α-cristobalite SiO2(101) surface with 4.9 single silanol groups per nm², surface O atom (bonded to H and Si, and to Zr of the adsorbate; level with the adsorbate-free surface's top heavy atom) beside the adsorbed product of the step O-Zr(NMe2)3* → O-ZrH(NMe2)2* + MeN=CH2 (earlier: Zr(NMe2)4 binds at O-H and loses NMe2 as HNMe2), surface coverage 0.61 nm⁻² by r2SCAN on r2SCAN+rVV10 geometries (remark: the product may have lower forms) → Bader charge of O (ground state) -1.54 e, Bader charge of O (with the core hole, counting its charge) -0.93 e